Compound	Space group	Method	Remark	Energy of mixing from CaAg2S2 and BaAg2S2 in the P-3m1 structure [meV/atom]
Ag4CaBaS4	C2/m	SOGGA	doubtful: it includes the strain energy of another functional's geometry	20.86